CsPr(SeO$_{4}$)$_{2}$ (space group No. 147) was studied in DFT-r2SCAN, where its per-atom electron population of the occupied Cs(5p) states equals 6.0, its Cs 5p-band center vs. VBM (occupied states) equals -5.25 eV, its per-atom electron population of the occupied Pr(5d) states equals 1.1, its Pr 5d-band center vs. VBM (occupied states) equals -2.99 eV, its per-atom electron population of the occupied Se(4p) states equals 1.4 and its Se 4p-band center vs. VBM (occupied states) equals -4.94 eV.

AgF$_{3}$ (silver(III) fluoride) (space group No. 204) was studied in DFT-r2SCAN, where its modulus of elasticity in shear equals 14.8 GPa, its elastic modulus (E) equals 35.0 GPa, its Poisson's ratio ν equals 0.19, its crystal density equals 4.33 g/cm³, its K equals 18.6 GPa and its universal anisotropy equals 1.0.

Within r²SCAN+rVV10, LaICl2 (space group P21/m) is found to have a heat of formation of -2.51 eV/atom.

LiYAsH (space group No. 129) was studied in r²SCAN + spin-orbit coupling, where its energy separation between the VBM and the split-off band equals 0.25 eV, its spin splitting ΔE$_{VB}$ equals 0.00 meV, its linear-in-k valence-band spin-splitting parameter equals 0.00 eV Å, its SOC-induced conduction-band spin splitting equals 0.00 meV and its spin-splitting parameter α of the conduction band equals 0.00 eV Å.

Within DFT-r2SCAN, LaPd2SbP (space group P4/nmm) is found to have a bulk modulus of 113 GPa.

Within DFT-r2SCAN, La$_{5}$Si$_{2}$C$_{2}$ (space group No. 55) is found to have a ħω_p of 1.00 eV, an RMS Fermi velocity of 2.61 ×10⁵ m/s, a figure of merit ρ$_{0λ}$ of 136 ×10⁻¹⁶ Ω m², a lowest plasma frequency ω$_{p}$ of 0.87 eV, a plasma frequency along the direction where it is highest of 1.07 eV and a resistivity–mean free path product along the best axis of 121 ×10⁻¹⁶ Ω m².

Within DFT-r2SCAN, PbAlAtO6 (space group P312) is found to have a valence-band separation E$_{v1}$ − E$_{v2}$ of 1.35 eV.

Within DFT-r2SCAN, Fe$_{4}$Ni$_{3}$Pt (space group No. 51) is found to have a heat of formation of -0.14 eV/atom.

C$_{4}$H$_{9}$CdCl$_{3}$N$_{2}$O (space group No. 14) was studied in r²SCAN+rVV10, where its single-crystal elastic constant C46 equals 1.6 GPa.

ZrSnSe$_{4}$ (space group No. 44) was studied in r²SCAN+rVV10, where its single-crystal elastic constant C11 equals 97.9 GPa, its single-crystal elastic constant C12 equals 18.0 GPa, its single-crystal elastic constant C13 equals 13.4 GPa, its single-crystal elastic constant C22 equals 85.1 GPa, its single-crystal elastic constant C23 equals 11.1 GPa and its single-crystal elastic constant C33 equals 31.4 GPa.

Ir$_{3}$Ga$_{5}$ (space group No. 118) was studied in DFT-r2SCAN, where its per-atom electron population of the occupied Ir(5d) states equals 8.0, its Ir 5d-band center vs. E$_{F}$ (occupied states) equals -3.41 eV, its per-atom electron population of the occupied Ga(4s) states equals 1.1, its Ga 4s-band center vs. E$_{F}$ (occupied states) equals -7.15 eV, its per-atom electron population of the occupied Ga(4p) states equals 2.0 and its Ga 4p-band center vs. E$_{F}$ (occupied states) equals -4.67 eV.

Within r²SCAN+rVV10 shifted to the HSE06 gap, Cs3Pb2Br7 (space group I4/mmm) is found to have an ordinary-ray index of refraction at a wavelength of 589 nm of 2.14 and an index of refraction for c-polarized light (589 nm) of 2.03.

Within DFT-r2SCAN, NiPd$_{5}$ (space group No. 189) is found to have a net spin moment of 0.44 μB per atom.

Within DFT-r2SCAN, La2MoSiO8 (space group P21/c) is found to have a heat of formation of -3.18 eV/atom.

LaMg$_{9}$Pt$_{2}$ (space group No. 141) was studied in DFT-r2SCAN, where its product of resistivity and electron mean free path along the least favourable axis equals 28.4 ×10⁻¹⁶ Ω m².

Within DFT-r2SCAN, Sr$_{3}$Pd$_{7}$B$_{2}$ (space group No. 166) is found to have an optical reflectivity R at 450 nm of 48 %, an optical reflectivity R at 550 nm of 50 %, an optical reflectivity R at 633 nm of 52 % and an optical reflectivity R at 650 nm of 52 %.

HfRu$_{6}$Ga$_{5}$ (space group No. 65) was studied in DFT-r2SCAN, where its per-atom electron population of the occupied Ga(4p) states equals 2.1 and its Ga 4p-band center vs. E$_{F}$ (occupied states) equals -3.70 eV.

Within DFT-r2SCAN, BiCuPtSe$_{3}$ (space group No. 19) is found to have a NN Cu–Se separation of 2.37 Å, a NN Pt–Se separation of 2.46 Å and a NN Bi–Se separation of 2.80 Å.

Within DFT-r2SCAN, CdReO$_{4}$F (space group No. 12) is found to have a Cd-site V$_{zz}$ of -6.08 ×10²¹ V/m², an EFG asymmetry (Cd) of 0.44, a Re-site V$_{zz}$ of 8.99 ×10²¹ V/m², an EFG asymmetry (Re) of 0.02, a modulus of the rhenium nuclear quadrupole coupling e²Qq/h of 422 MHz and a max. NQR freq. (Re) of 127 MHz.

Within DFT-r2SCAN, Sr$_{3}$Au$_{3}$Sn (space group No. 12) is found to have a NN Au–Sn separation of 2.74 Å, a nearest-neighbour Au–Au distance of 2.89 Å and a NN Sr–Au separation of 3.29 Å.

Within DFT-r2SCAN, Y$_{4}$MgS$_{5}$ (space group No. 87) is found to have a luminous transmittance T$_{lum}$ for a 10 nm thin film of 72 %, a hyperbolic bandwidth of 0.00 eV and an absorptive part ε$_{2}$ of the interband dielectric function averaged from 800 to 2500 nm of 23.

BaPd4Al8 (space group I4/mmm) was studied in DFT-r2SCAN, where its real part ε$_{1}$ of the complex permittivity for 633 nm light equals -0.90 and its imaginary part of the dielectric constant at a wavelength of 633 nm equals 19.

Within r²SCAN+rVV10, Na$_{3}$PaCl$_{7}$ (space group No. 8) is found to have a mean Bader charge on sodium atoms of 0.89 e, a mean Bader charge on protactinium atoms of 2.52 e and a mean Bader charge on chlorine atoms of -0.74 e.

Mg$_{6}$FeGa$_{2}$ (space group No. 189) was studied in DFT-r2SCAN, where its average Bader volume per Mg atom equals 7.7 Å³, its average Bader volume per Fe atom equals 45.6 Å³ and its average Bader volume per Ga atom equals 39.5 Å³.